Simulation summary

Q: What does r2SCAN+D3(BJ) give for a two-dimensional crystal of CrTa2S5Se (Cm) (2-layer) (remark: doubtful)?
A: The electron work function is 5.79 eV.

Task: estimate the HSE06 result for the (11-20) Ti2CAs surface (R-3m) (4.8-Å-thick slab).
Answer: electron work function 4.41 eV

Q: What does PBEsol give for the (100) HfCoFeSi2 surface (I-4m2) (3.8-Å-thick slab)?
A: The electron work function is 4.53 eV.

Q: What does PBEsol give for the (11-20) surface of Y3C (R-3m) (5.3 Å film)?
A: The electron work function is 2.98 eV.

Task: estimate the rVV10 result for a two-dimensional crystal of PdTaTe2 (P21/c) (2-layer).
Answer: electron work function 4.50 eV

Q: What does HSE06 give for the (101) surface of AuCuIn4 (P4/mmm) (3.7 Å film) (remark: doubtful)?
A: The electron work function is 3.95 eV.

Q: What does PBEsol give for a (11-20) slab of AuBa3 (ca. 14 Å thick, outermost gold exchanged for palladium)?
A: The electron work function is 2.37 eV.

Q: What does LDA give for a (110) film of TiW2Mn (about 9 Å thick, with Hf for the outermost Ti) (remark: doubtful)?
A: The electron work function is 4.80 eV.